Within r2SCAN on HSE06 geometries, a P–Ga defect pair (P_Si–Ga_Si) in α-quartz SiO2 in P3_221 (charge +1, spin 1/2, about C1 symmetry, nucleus: Si with 4 O at 1.60 to 1.64 Å, 3.87 Å from the atom with the most spin) (remark: HSE06, which gave the structure, may spread the hole too far) is found to have a net unpaired spin inside the atomic Voronoi polyhedron of -0.001 electrons.